{"compound": "MgV2O6 (magnesium metavanadate)", "space_group": "#12", "system": "(110) surface plane, 6.4-Å-thick slab", "method": "DFT (LDA)", "mean nearest-neighbour distance [Å]": 1.724, "film thickness t from the outermost nuclear positions [Å]": 5.325, "separation of the closest pair of atoms [Å]": 1.625}
{"compound": "B2Te5", "space_group": "I4/m", "system": "(100) surface, 7.6 Å film", "method": "DFT-r2SCAN", "mean nearest-neighbour distance [Å]": 2.340, "film thickness t from the outermost nuclear positions [Å]": 6.418, "separation of the closest pair of atoms [Å]": 2.243}
{"compound": "PdPtBr2Cl2", "system": "sheet", "method": "DFT-PBEsol", "mean nearest-neighbour distance [Å]": 2.332, "vertical distance between the top and bottom atoms [Å]": 5.181, "lattice parameter a [Å]": 6.427, "unit-cell parameter b [Å]": 8.188, "average distance d_avg from Cl to the 2 nearest atoms [Å]": 2.289, "average distance d_avg from Br to the 2 nearest atoms [Å]": 2.430}
{"compound": "theta-tantalum nitride", "system": "(11-20) surface plane, 5.9-Å-thick slab", "method": "DFT-PBEsol", "mean nearest-neighbour distance [Å]": 2.103, "film thickness t from the outermost nuclear positions [Å]": 4.179, "separation of the closest pair of atoms [Å]": 2.048}
{"compound": "Al2AsSb", "space_group": "#8", "system": "(010) surface plane, 7.9-Å-thick slab", "method": "DFT-PBEsol", "mean nearest-neighbour distance [Å]": 2.592, "film thickness t from the outermost nuclear positions [Å]": 5.758, "separation of the closest pair of atoms [Å]": 2.491}
{"compound": "In5PAs3Sb", "space_group": "#160", "system": "(11-20) surface plane, 8.7-Å-thick slab", "method": "DFT-PBEsol", "mean nearest-neighbour distance [Å]": 2.615, "film thickness t from the outermost nuclear positions [Å]": 7.768, "separation of the closest pair of atoms [Å]": 2.518}
{"compound": "BeNi3Al2", "space_group": "#65", "system": "(010) surface plane, 12.0-Å-thick slab", "method": "DFT-PBE", "mean nearest-neighbour distance [Å]": 2.351, "film thickness t from the outermost nuclear positions [Å]": 10.19, "separation of the closest pair of atoms [Å]": 2.240}
{"compound": "HfZr2S6", "space_group": "#164", "system": "(11-20) surface plane, 4.7-Å-thick slab", "method": "DFT (LDA)", "mean nearest-neighbour distance [Å]": 2.476, "film thickness t from the outermost nuclear positions [Å]": 2.762, "separation of the closest pair of atoms [Å]": 2.458}
{"compound": "CaMg2Sb2", "space_group": "#164", "system": "(10-11) surface plane, 17.7-Å-thick slab", "method": "DFT-r2SCAN", "mean nearest-neighbour distance [Å]": 2.885, "film thickness t from the outermost nuclear positions [Å]": 17.49, "separation of the closest pair of atoms [Å]": 2.740}
{"compound": "NaCl-type scandium monoselenide", "system": "(001) surface plane, 13.5-Å-thick slab", "method": "DFT-PBEsol", "mean nearest-neighbour distance [Å]": 2.648, "film thickness t from the outermost nuclear positions [Å]": 11.34, "separation of the closest pair of atoms [Å]": 2.565}
{"compound": "MoP (molybdenum phosphide)", "system": "(11-20) film, ca. 10 Å thick, outermost phosphorus exchanged for antimony", "method": "DFT-PBE", "mean nearest-neighbour distance [Å]": 2.491, "vertical distance between the top and bottom atoms [Å]": 9.690, "nearest-neighbour separation between a substitutional atom and the host film [Å]": 2.856}
{"compound": "TaNb3", "space_group": "Fm-3m", "system": "(110) surface, 9.4 Å film", "method": "DFT-PBE", "mean nearest-neighbour distance [Å]": 2.771, "film thickness t from the outermost nuclear positions [Å]": 6.840, "separation of the closest pair of atoms [Å]": 2.758}
{"compound": "bcc niobium", "system": "(311) surface plane, 5.5-Å-thick slab", "method": "DFT-PBEsol", "mean nearest-neighbour distance [Å]": 2.639, "film thickness t from the outermost nuclear positions [Å]": 4.353, "separation of the closest pair of atoms [Å]": 2.527}
{"compound": "Ag2PdSn", "space_group": "Pmmn", "system": "(100) surface, 9.4 Å film", "method": "DFT-r2SCAN", "mean nearest-neighbour distance [Å]": 2.783, "film thickness t from the outermost nuclear positions [Å]": 7.388, "separation of the closest pair of atoms [Å]": 2.663}
{"compound": "stishovite (silica)", "system": "(101) surface plane, 9.0-Å-thick slab", "method": "DFT-PBEsol", "mean nearest-neighbour distance [Å]": 1.699, "film thickness t from the outermost nuclear positions [Å]": 8.482, "separation of the closest pair of atoms [Å]": 1.644}
{"compound": "Al3P2As", "space_group": "Imm2", "system": "(100) surface, 11.8 Å film", "method": "DFT-PBE", "mean nearest-neighbour distance [Å]": 2.376, "film thickness t from the outermost nuclear positions [Å]": 10.47, "separation of the closest pair of atoms [Å]": 2.332}